First-principles data

According to r2SCAN, an O atom (bonded to 2 In and 1 Zn; 3.48 Å from the defect) at interstitial H (charge -1; as a hydroxyl; nearest metals Zn at 2.4 Å, In at 2.5 Å, In at 2.5 Å, In at 2.6 Å and Ga at 2.9 Å) in amorphous InGaZnO4 of low density (5.53 g/cm³) (remark: not checked against measurements; a learned potential made the glass; it may ionize in a larger cell; metals trap two of the electrons, and in HSE06 such forms are almost never as stable as charge +1; without the cell's charged background, about 0.2 eV higher per unit of positive charge; with the core hole its sign may differ) has an initial-state contribution to the O 1s binding energy shift from the average over O atoms in the defect-free film of -0.21 eV and a ΔEB(O 1s, initial state) with respect to the same site in the defect-free cell of -0.04 eV.

According to ωB97M-V//r2SCAN+rVV10, an inhibitor layer of benzotriazole (bound by benzotriazole + OH* → C6H4N3* + H2O) on amorphous SiO₂ with 4.1 OH per 100 Å² of surface (in-plane cell area 1.45 nm²) (remark: r2SCAN+rVV10 missed its lab check on layers' densities and losses; one patch of a glass that a learned potential made; the slab has a lower form) has an incremental reaction energy per molecule from 0 to 0.7 molecules per nm² of 0.16 eV and an incremental reaction energy per molecule from 0.7 to 1.4 molecules per nm² of 0.16 eV.